HfO4Zr in Pc, monoclinic, nitrogen at the oxygen position paired with gallium at the hafnium position, polar orthorhombic phase, Hf and Zr in alternate (001) planes, charge -1, spin 1/2, on the O site with 2 Hf and 1 Zr at a mean 2.11 Å, about C1 symmetry, nucleus: Hf with 6 O at 2.03 to 2.29 Å and 1 N at 2.22 Å, 2.22 Å from the atom with the most spin
functional: HSE
remark: this charge is never the stable one; the isotropic part lacks core polarization
¹⁷⁷Hf HFC principal value Aii (lowest in magnitude): -18.8 MHz
¹⁷⁷Hf A-tensor eigenvalue of intermediate magnitude: -19.7 MHz
¹⁷⁷Hf HFC principal value Aii (greatest in magnitude): -21.5 MHz

gas-phase ligand exchange between BBr(CH3)2 and Al(CH3)3 to form B(CH3)3 and Al(CH3)2Br
functional: ωB97X-D3(BJ)
interatomic distance R(B-C) of the newly created bond in the first product: 1.58 Å
BO_Mayer(B–C) of the new bond in product 1: 1.19
q_Hirshfeld(B) in product 1: 0.20 e
interatomic distance R(Al-Br) of the newly created bond in the second product: 2.27 Å
Al-Br Mayer BO (bond formed, product 2): 1.12
Hirshfeld charge on Al in the second product: 0.55 e

InGaZnO4 in the amorphous state, Ga atom (bonded to 4 O; 2.84 Å from the defect) at interstitial H (charge +1; as a hydroxyl; nearest metals In at 2.5 Å, Zn at 2.5 Å, Zn at 2.5 Å, Ga at 2.8 Å and Zn at 3.1 Å)
functional: LAK on r²SCAN geometries
remark: such values missed their lab check; a learned potential made the glass
quadrupole interaction constant C_Q of the ⁷¹Ga nucleus: 15.1 MHz

w-AlN, magnesium at the aluminum position paired with beryllium at the aluminum position, charge -1, spin 1/2, about Cs symmetry, nucleus: Be with 4 N at 1.79 to 1.85 Å, part of the defect, 1.83 Å from the atom with the most spin
functional: PBEsol on HSE06 geometries
isotropic ⁹Be HFCC a_iso: 2.98 MHz
dipolar hyperfine coupling constant T of ⁹Be (A∥ = a_iso + 2T): -0.53 MHz
e²qQ/h (⁹Be): 0.41 MHz
atomic spin population (Voronoi partitioning): 0.002 electrons

NbCl5⁻ formation through loss of neutral NH3 in DEA to gaseous NbCl5(NH3)
functional: CCSD(T)//ωB97X-D3(BJ)
remark: not checked against measurements
Eth (thermochemical, 0 K): -2.12 eV

unsupported 6-cation-layer Hf0.5Zr0.5O2 (001) slab cleaved from the monoclinic P21/c phase, 2×1 lateral cell, Hf and Zr alternating plane by plane, bare surfaces, 2 Lu on Hf sites and 1 O vacancy per 53 Å² cell, dopants in the middle layers
functional: LDA on r²SCAN+rVV10 geometries
remark: not checked against measurements; its sign can depend on which middle layer the dopants took
change with doping in E_vac(high) − E_vac(low), with high and low denoting the faces as ranked before doping: 0.13 eV

second reaction intermediate for Si–N bond cleavage by H3PO4 in the silicon nitride cluster model Si(NH2)2(OH)-NHSiH3 in aqueous solution, 2 further explicit waters, etchant at 1 mol/L, associative path; at this point: adduct
functional: ωB97M-V/SMD//B3LYP-D4
Wiberg index of the scissile Si–N bond to the leaving group: 0.65
partial charge on the central Si from IAO population analysis: 1.75 e
leaving N atom charge (IAO): -1.17 e

Co at the Σ3 (112)[1-10] symmetric tilt grain boundary in fcc Cu, substituting for Cu, 6.39 solute atoms per nm²
functional: r²SCAN + Landauer transport
remark: this method missed its lab check on pure metals' clean boundaries; the solute hardly binds there; the solute's site lies off the boundary plane; the functionals differ widely on the added resistance; what a magnetic solute adds depends strongly on the functional; may not be converged
added area-specific resistance vs. the undoped boundary: 0.118 fΩ m²
specific resistance: 0.223 fΩ m²
average probability of electron reflection: 20.1 %
areal Landauer conductance: 0.9012 ×10¹⁵ S/m²

alpha-Al2O3 in R-3c, Ga on Al's site next to Hf on Al's site, in its lowest form at each charge
functional: r²SCAN
remark: not checked against measurements
Ω_rel for q = +1 with EF at the valence-band maximum: 13.2 Å^3
relaxation volume of the defect with charge +1, electron chemical potential at the CBM: 21.2 Å^3
∂E^f/∂ε_biax, (001) plane, tensile ε > 0, q = +1, EF = VBM: -287 meV/%
linear coefficient of E_f(ε) for uniaxial stress in the [100] direction, ε > 0 in tension, charge state +1, εF at the VBM: -101 meV/%

SiO2 on Si(110), Si atom (bonded to 2 O at 1.62 Å and 2 Si at 2.32 to 2.35 Å; bonded to the added O; 1.0 Å into the Si from the interface) at interstitial O (charge 0; 0.3 Å into the Si from the interface) in a stack
functional: PBEsol ΔSCF on HSE06 geometries
remark: atoms' shifts narrowly missed their lab check; one small model of the interface; the frozen core made Si's shifts 12% too large in test molecules
ΔEB(Si 2p) relative to the same atom in the defect-free system: 0.50 eV
Si 2p core-level shift in the initial-state approximation, with respect to the same atom in the absence of the defect: 0.11 eV
final-state (screening) contribution to the Si 2p binding energy shift relative to the same atom in the defect-free structure: 0.39 eV

Ti(N(CH3)2)2Cl adsorbed on Si/Ti-terminated Ti5Si3(0001)
functional: rev-vdW-DF2
remark: the program warned about an electronic state
net Bader charge of the adsorbate: -0.39 e
ΔWF on adsorption, 1.44 nm² per adsorbate: -0.58 eV
highest harmonic wavenumber of the adsorbate: 3018 1/cm

Na2Si2O5 in the amorphous state, one N2 molecule, lowest-energy solute site in one amorphous cell, centred 1.07 Å from the nearest atom of the solute-free host, minimum solute–host separation r(N–Na) = 2.51 Å
functional: PBE0-D3(BJ) on r²SCAN+rVV10 geometries
remark: not checked against measurements; a learned potential made the glass; bonds of the glass change
solution energy E_sol (gas-phase reference, negative = bound): 0.32 eV